Crystal & Space group & Method & Remark & Formation energy per atom [eV/atom] & experimental value \\
\hline
AlAu₂ & P2₁/m, monoclinic & PET-OMAD-S (machine-learned potential) & - & -0.34 & AlAu2 (γ): formation enthalpy -104.7 kJ/mol \\
SrGa2Se2Te2 & Cccm & HSE06 & - & -1.03 & - \\
InZnY₁₀ & I4/mmm, tetragonal & r2SCAN & - & -0.14 & - \\
SnSi9 & R3m & HSE06 & - & 0.07 & - \\
In₂SnSe₄ & R3̄m, rhombohedral & SCAN+rVV10 & - & -0.52 & - \\
In4BAs5 & Imm2 & r2SCAN & - & -0.19 & - \\
lutetium monosilicide (LuSi) & Cmcm, orthorhombic & MS-B86bl & - & -0.77 & - \\
Sr5Bi2O2 & P4/mmm & MACE-MPA-0 (machine-learned potential) & - & -1.77 & - \\
AgAu₃Hf₂ & P4mm, tetragonal & r2SCAN & - & -0.46 & - \\
ordered SnS₀.₅Se₀.₂₅Te₀.₂₅ & P4mm, tetragonal & LDA & - & -0.35 & - \\
La₃MgO & Pm3̄m, cubic & vdW-DF2 & - & -1.35 & - \\
In₃Sc₄N₇ & Immm, orthorhombic & LDA & doubtful: it includes the strain energy of another functional's geometry & -1.34 & - \\
TlCaSbBr₂Cl₄ & C2, monoclinic & LDA & doubtful: it includes the strain energy of another functional's geometry & -1.49 & - \\
VKTe₃ & C222₁, orthorhombic & r2SCAN & - & -0.62 & - \\
Sn₄Al₂O₁₁ & P1̄, triclinic & rVV10 & - & -2.09 & - \\
CaP2 & P21/m & PBEsol & - & -0.80 & - \\